With HISS, we obtain for interstitial O atom in the vicinity of the a-ZrO$_2$/a-Al$_2$O$_3$ interface (depth 4.4 Å in amorphous ZrO$_2$ measured from interface 2, bonds to 2 O and 1 Zr in the +2 charge state and to 3 Zr in the -2 state) (remark: one site in one model; the same calculation in HSE06 missed its lab check) a Fermi level above the amorphous ZrO$_2$ VBM at which charge states +1 and 0 have equal formation energy of 1.85 eV. Calculations on H-decorated O vacancy near the interface of amorphous ZrO$_2$ on amorphous SiO$_2$ (1.2 Å into the a-ZrO$_2$ from interface 1) with r²SCAN (remark: one site in one model; one charge is only metastable; the passivant doesn't stay bonded at the defect; includes a wider rearrangement of the stack; an unsure charge correction; its depth differs with its charge; the same calculation in HSE06 missed its lab check) yield a Fermi level above the amorphous ZrO$_2$ VBM at which charge states +3 and +2 have equal formation energy of 4.29 eV.